According to r²SCAN+rVV10, a freestanding (100)-oriented nonpolar Pbcn ZrO2 thin film with a thickness of 5 cation layers (indices based on a 5.0 × 5.6 × 5.2 Å unit cell, bare surfaces) (remark: not checked against measurements) has a bulk energy difference ΔE, parent phase minus monoclinic (P21/c) phase of 142.5 meV per cation. At the r²SCAN on r²SCAN+rVV10 geometries level, a slab model of the orthorhombic Pca21 HfO2 (011) surface (free-standing, 8 cation layers) (c as the polar axis, uptake of 1 NH3 per surface in a 37 Å² cell) (remark: not checked against measurements) shows a bulk energy difference ΔE, parent phase minus monoclinic (P21/c) phase of 61.7 meV per cation. According to r²SCAN+rVV10, a slab model of the orthorhombic Pca21 Hf0.5Zr0.5O2 (101) surface (free-standing, 16 cation layers) ([001] polar axis, Hf and Zr on alternating atomic planes, pristine surfaces) (remark: not checked against measurements) has a bulk energy difference ΔE, parent phase minus monoclinic (P21/c) phase of 38.7 meV per cation.